{"formula": "SiO2/Si(001) (model 3)", "case": "Si dangling bond (backed by three Si, a centre of the Pb family) with added S near the interface, located in Si, interface 1 at a distance of 0.9 Å", "xc": "DFT-HSE06", "remark": "one site in one model; the site was built around H, so may be tight; a lower structure may be missing; the passivant also bonds to other atoms; its rebonding leaves an atom further out short of a bond; not checked against measurements", "E_bind of S (isolated-atom reference, positive = stable against loss of the atom), same charge +1 with and without the atom [eV]": 4.24, "E_bind of S (isolated-atom reference, positive = stable against loss of the atom), same charge 0 with and without the atom [eV]": 3.98, "E_bind of S (isolated-atom reference, positive = stable against loss of the atom), same charge -1 with and without the atom [eV]": 3.68, "E_bind (isolated S atom reference, E_F = E_VBM(Si), > 0 if bound) [eV]": 4.23, "S binding energy with respect to the isolated atom, Fermi energy at the centre of the Si band gap (positive if binding is favourable) [eV]": 3.98, "dissociation energy to release a free S atom with the Fermi level at the CBM of Si (positive if bound) [eV]": 3.70}
{"formula": "V_N–S complex near the Si3N4/polar GaN interface", "case": "interface 1 (Si3N4 on Ga-polar GaN(0001)), 1.4 Å into the GaN", "xc": "DFT-HSE06", "remark": "one site in one model; not checked against measurements", "E_bind of S (isolated-atom reference, positive = stable against loss of the atom), same charge +1 with and without the atom [eV]": 4.60, "E_bind(S) (relative to the isolated atom, ε_F at the VBM of GaN, positive if exothermic) [eV]": 3.71, "BE w.r.t. free S atom (positive = bound, midgap E_F in GaN) [eV]": 4.60}
{"formula": "O vacancy with added S near the amorphous SiO2/amorphous InGaZnO4 interface", "case": "1.6 Å into the a-SiO2 from interface 1", "xc": "HISS", "remark": "one site in one model; a nearby site is lower; a lower state of another sort isn't counted; not checked against measurements", "E_bind of S (isolated-atom reference, positive = stable against loss of the atom), same charge +1 with and without the atom [eV]": 4.41}